First-principles data

Compound  Symmetry  Method  Cell volume per atom [A^3/atom]
ZnBi<sub>4</sub>Si<sub>3</sub>O<sub>13</sub>  P6<sub>3</sub>, hexagonal  r²SCAN  13
Ga<sub>4</sub>Be<sub>2</sub>NiLi<sub>2</sub>NaAs<sub>4</sub>  R-3m, rhombohedral  GGA-PBEsol  17